Simulation summary

Formula  Space group  Case  Functional  Remark  Result
SrSnO2  Pmmn  -  r2SCAN+rVV10 shifted to the HSE06 gap  -  index of refraction n for 589 nm light 2.09; α_direct at λ = 589 nm 31 per μm
K3NpSb3Se8  R-3m  -  r2SCAN+rVV10  -  E_coh 3.47 eV/atom; mass per unit volume 4.88 g/cm^3
AuIrSe4  P2/m  -  DFT-r2SCAN  -  magnitude of the Ir quadrupole coupling constant 140 MHz; frequency of the uppermost Ir NQR line 71.0 MHz
Ce2CrIrP2O2  P-4m2  -  DFT-r2SCAN  -  magnitude of the Ir quadrupole coupling constant 206 MHz; frequency of the uppermost Ir NQR line 103 MHz; EFG asymmetry parameter η at the P site 0.16
Sm2RuGe2  C2/m  recoil-free γ-ray resonance absorption by ruthenium-99  DFT-r2SCAN  -  electric field gradient V_zz at Ru -4.50 ×10²¹ V/m²; EFG asymmetry parameter η at the Ru site 0.73
SrAu2In  P63/mmc  -  DFT-r2SCAN  -  magnitude of the Au quadrupole coupling constant 206 MHz; frequency of the uppermost Au NQR line 103 MHz
Y2Ti2O5S2  I4/mmm  -  HSE06 + spin-orbit coupling  -  intrinsic Seebeck coefficient along the a axis at 900 K -228 uV/K
Cr2TiO4  I41/amd  -  r2SCAN+U  -  u_rms of Cr along c at 298 K 0.125 Å; u_rms,⊥c(Cr, 298 K) 0.072 Å; u_rms of Ti along c at 298 K 0.106 Å; u_rms,⊥c(Ti, 298 K) 0.066 Å; u_rms of O along c at 298 K 0.140 Å; u_rms,⊥c(O, 298 K) 0.081 Å
Ni5AuGa4  P4/mmm  -  DFT-r2SCAN  -  electric field gradient V_zz at Au 2.37 ×10²¹ V/m²; EFG asymmetry parameter η at the Au site 0.00; magnitude of the Au quadrupole coupling constant 31.3 MHz; frequency of the uppermost Au NQR line 15.7 MHz
Co8NiSi4B2  I-42m  -  r2SCAN + spin-orbit coupling  -  orbital moment μ_L of Ni for spins parallel to the c axis 0.002 μ_B; orbital moment μ_L of B for spins parallel to the c axis -0.002 μ_B; Co orbital moment for magnetization along the a axis 0.023 μ_B; Ni orbital moment for magnetization along the a axis 0.000 μ_B; B orbital moment for magnetization along the a axis -0.001 μ_B
film of InN(10-10) on Si2N2O(100)  -  -  r2SCAN+rVV10  -  W_sep 2.38 J m⁻²; interface dipole Δ -0.79 eV
Ti3MnNi2Al3  P-62m  -  DFT-r2SCAN  -  Curie temp. 42 K; T_CW -54 K
Sr2Pt4Zn3Si  P-4m2  -  DFT-r2SCAN  -  electric field gradient V_zz at Si -0.58 ×10²¹ V/m²
RhPtAu2Bi6  P21/c  recoil-free γ-ray resonance absorption by gold-197  r2SCAN+rVV10  -  electric quadrupole splitting at the gold nucleus 0.80 mm/s; electric field gradient V_zz at Au 6.79 ×10²¹ V/m²; EFG asymmetry parameter η at the Au site 0.84
SrCaCr2O8  I-4m2  at 300 K  DFT-r2SCAN  -  percentage contribution of four-phonon processes to the scattering of heat-carrying phonons 16; coherence contribution to lattice thermal conductivity in percent 11
Al0.9375Ga0.0625P0.375Sb0.625–InP heterointerface, coherently strained to (001)-oriented InP  -  -  HSE06 + spin-orbit coupling  the electron barrier from the first layer into the second and hole barrier from the first layer into the second missed their lab checks  conduction band step from the first layer to the second layer -0.571 eV
hexagonal Gd2O2S  P-3m1  -  r2SCAN + spin-orbit coupling  -  Gd orbital moment for magnetization along the a axis 0.015 μ_B; m_orb(Gd) for M ∥ [122] 0.015 μ_B
Ba2GeO4  P21/c  fluorine atom occupying an oxygen lattice site, site 4e at 0.3 0.51 0.07, in the growth that favours it most  r2SCAN with HSE06 band edges  -  defect formation energy at mid-gap 0.67 eV
WTeSe on BiTeI  -  -  r2SCAN+rVV10 with HSE06 band edges  unreliable, as it has next to no gap  conduction band step from the bottom layer to the top layer 1.380 eV
KMnH2Cl8  P-1  -  DFT-HSE06  -  calculated smallest direct gap 1.34 eV
sinoite (Si2ON2)  -  niobium atom occupying a silicon lattice site  r2SCAN with HSE06 band edges  -  (2-/3-) charge transition level above the VBM 6.38 eV; (2-/3-) charge transition level below the CBM 0.23 eV
Cs3BiF7  Cm  -  DFT-r2SCAN  -  ΔH_f -2.7 eV/atom
Mn2NiPtN  P4/mmm  -  r2SCAN + spin-orbit coupling  -  orbital moment μ_L of Mn for spins parallel to the c axis 0.013 μ_B; Mn orbital moment for magnetization along the a axis 0.017 μ_B
SrPtSn2  P21/m  -  DFT-r2SCAN  -  electric field gradient V_zz at Pt -6.51 ×10²¹ V/m²; EFG asymmetry parameter η at the Pt site 0.37